Computed values

Calculations on Sc4Ir3RhPt4Zn4 [P-43m] with DFT (r2SCAN) yield a mean density of states in a window of roughly ±0.4 eV centred on EF of 0.352 states/eV per atom.

With DFT (PBEsol), we obtain for the Nb-Fe-Ni compound NbFeNi [Pma2, No. 28] a mean density of states in a window of roughly ±0.4 eV centred on EF of 1.341 states/eV per atom, a spin polarisation of the electronic states near the Fermi level of -1.82 %, a modulus of rigidity (Hill average) of 101.3 GPa, a VRH Young's modulus of 265.0 GPa, a maximum local spin moment of 0.930 μ_B and a Voigt-Reuss-Hill Poisson ratio ν_VRH of 0.308.

Calculations on TiNbAlC [P-3m1] (P-3m1 order with 17% unlike pairs) with DFT (PBEsol) yield a mean density of states in a window of roughly ±0.4 eV centred on EF of 0.361 states/eV per atom and a configurational energy relative to the ordered P-3m1 structure containing 0% unlike pairs of -8.672 meV/atom.

Calculations on La12In3Al [P4/mmm] with r2SCAN+SOC yield a mean density of states in a window of roughly ±0.4 eV centred on EF of 1.167 states/eV per atom.

Calculations on the scandium copper silicide Sc3Cu4Si4 [Immm, No. 71] with GAM yield a mean density of states in a window of roughly ±0.4 eV centred on EF of 0.259 states/eV per atom.

Calculations on the Be-Hf-Ta compound Be8HfTa3 [Fmmm, No. 69] with PBEsol+SOC yield a mean density of states in a window of roughly ±0.4 eV centred on EF of 0.365 states/eV per atom.

Calculations on the calcium gold zinc antimonide Ca3Au2Zn2Sb4 [P-3m1, No. 164] (-2.4% biaxial strain parallel to (0001)) with DFT (r2SCAN) yield a mean density of states in a window of roughly ±0.4 eV centred on EF of 0.151 states/eV per atom, a strain energy of 15.25 meV/atom and an average in-plane normal stress (+ tensile, − compressive) of -3.997 GPa.

With DFT (PBEsol), we obtain for Mn5SeTe4 [I-4m2, No. 119] (without spin polarization) a mean density of states in a window of roughly ±0.4 eV centred on EF of 1.827 states/eV per atom and a ΔE vs. FM start of 870.6 meV per Mn atom.

Calculations on Al3B3Sb4As2 [P3m1, No. 156] with DFT (r2SCAN) yield a mean density of states in a window of roughly ±0.4 eV centred on EF of 0.067 states/eV per atom, a modulus of rigidity (Hill average) of 46.47 GPa, a VRH Young's modulus of 115.6 GPa, an elastic constant C11 of 132.2 GPa, an elastic constant C12 of 42.77 GPa and an elastic constant C13 of 36.17 GPa.

Calculations on simple cubic As with optB88-vdW (remark: doubtful) yield a mean density of states in a window of roughly ±0.4 eV centred on EF of 0.360 states/eV per atom.

Calculations on the manganese platinum sulfide MnPtS2 [R-3m, No. 166] (magnetic moments reversed on every other (0001) plane) with mBEEF yield a mean density of states in a window of roughly ±0.4 eV centred on EF of 0.463 states/eV per atom and a maximum local spin moment of 2.142 μ_B.

Calculations on the tantalum iron phosphide Ta4FeP [P4/mcc, No. 124] with DFT (r2SCAN) yield a mean density of states in a window of roughly ±0.4 eV centred on EF of 0.734 states/eV per atom.

With AM05, we obtain for the Co-Au-Cu-Sn compound CoAu2Cu3Sn6 [P3m1, No. 156] a mean density of states in a window of roughly ±0.4 eV centred on EF of 0.453 states/eV per atom.

Calculations on MnPt2Ni8 [C2/m] with DFT (r2SCAN) yield a mean density of states in a window of roughly ±0.4 eV centred on EF of 0.910 states/eV per atom, a spin polarisation of the electronic states near the Fermi level of -62.70 % and a maximum local spin moment of 3.683 μ_B.

Calculations on Hf8Ru3Au [P4/mmm] with MS0 yield a mean density of states in a window of roughly ±0.4 eV centred on EF of 0.778 states/eV per atom.

With PBEsol+D3(BJ), we obtain for Cu3AsSe4 [Pc] a mean density of states in a window of roughly ±0.4 eV centred on EF of 0.610 states/eV per atom.

With DFT (PBEsol), we obtain for the Ti-Fe-Ir-Zn compound TiFeIrZn [F-43m, No. 216] (noncoplanar tetrahedral spin state) a mean density of states in a window of roughly ±0.4 eV centred on EF of 1.116 states/eV per atom, a maximum local spin moment of 0.503 μ_B and an energy difference E − E(ferromagnetic start) of 44.68 meV per Fe atom.

With OFR2, we obtain for Ni4Nb2TaHfSi8 [I4mm, No. 107] (without spin polarization) a mean density of states in a window of roughly ±0.4 eV centred on EF of 0.585 states/eV per atom.

With WC, we obtain for the Ba-Au compound BaAu2 [Cmmm, No. 65] a mean density of states in a window of roughly ±0.4 eV centred on EF of 0.386 states/eV per atom.

With AM05, we obtain for the iron thallium telluride Fe2TlTe3 [Cmcm, No. 63] (up-up-down-down spin configuration) a mean density of states in a window of roughly ±0.4 eV centred on EF of 0.745 states/eV per atom, a maximum local spin moment of 1.920 μ_B and an energy difference E − E(ferromagnetic start) of -13.09 meV per Fe atom.

With DFT (PBEsol), we obtain for the vanadium fluoride VF3 [Pm-3m, No. 221] (up-up-down-down spin configuration) a mean density of states in a window of roughly ±0.4 eV centred on EF of 0.636 states/eV per atom, a maximum local spin moment of 1.809 μ_B and an energy relative to the ferromagnetically initialized solution of 23.04 meV per V atom.

Calculations on the Lu-Au-Sn compound LuAu2Sn [Fm-3m, No. 225] with DFT (r2SCAN) yield a mean density of states in a window of roughly ±0.4 eV centred on EF of 0.315 states/eV per atom.

Calculations on the tantalum niobium boride TaNbB4 [P6/mmm, No. 191] with HSEsol+SOC (remark: doubtful) yield a mean density of states in a window of roughly ±0.4 eV centred on EF of 0.271 states/eV per atom.

With MS1, we obtain for InAs4Al2N7 [R3m, No. 160] (with the lattice vectors of InGa4Al2N7) a mean density of states in a window of roughly ±0.4 eV centred on EF of 0.260 states/eV per atom.

Calculations on the copper nickel oxide CuNiO2 [Pmmm, No. 47] with r2SCAN+rVV10 yield a mean density of states in a window of roughly ±0.4 eV centred on EF of 0.494 states/eV per atom.

Calculations on the Cu-Al-Ga compound Cu4AlGa [Pmmm, No. 47] with DFT (PBEsol) yield a mean density of states in a window of roughly ±0.4 eV centred on EF of 0.242 states/eV per atom and a highest Γ-point phonon frequency of the simulation cell of 310.2 cm-1.

Calculations on Mo3HfSe2Te6 [P3m1, No. 156] with M06-SX yield a mean density of states in a window of roughly ±0.4 eV centred on EF of 0.116 states/eV per atom.

Calculations on the Mn-Cu-Zn compound MnCu2Zn [P4/mmm, No. 123] (-0.5% biaxial strain parallel to (001)) with DFT (r2SCAN) yield a mean density of states in a window of roughly ±0.4 eV centred on EF of 0.440 states/eV per atom and a maximum local spin moment of 3.719 μ_B.

Calculations on rutile VO2 [P42/mnm] (spins parallel) with DFT (r2SCAN) yield a mean density of states in a window of roughly ±0.4 eV centred on EF of 0.466 states/eV per atom, a spin polarisation of the electronic states near the Fermi level of 99.66 % and a maximum local spin moment of 1.098 μ_B.

With WC, we obtain for the Cu-Nb-Mo compound CuNbMo14 [Cmmm, No. 65] a mean density of states in a window of roughly ±0.4 eV centred on EF of 0.692 states/eV per atom.

With DFT (PBEsol), we obtain for the Fe-Ir-Al compound FeIr6Al [P4/mmm, No. 123] (120° spin spiral) a mean density of states in a window of roughly ±0.4 eV centred on EF of 0.946 states/eV per atom and a maximum local spin moment of 2.211 μ_B.

Calculations on the hafnium zirconium niobium sulfide Hf2Zr2NbS10 [P3m1, No. 156] (P = 1.5 GPa) with HSE06+D3(BJ) yield a mean density of states in a window of roughly ±0.4 eV centred on EF of 0.128 states/eV per atom.